First-principles data

Calculations on TlO3Br [R3m] with r²SCAN (remark: doubtful) yield a harmonic mean of the directional hole effective masses of 1.322 m_0.
With r²SCAN+D3(BJ), we obtain for a two-dimensional (2D) nanosheet of monoclinic TeSe<sub>2</sub> [C2/m] (3 ML) a harmonic mean of the directional hole effective masses of 0.297 m_0.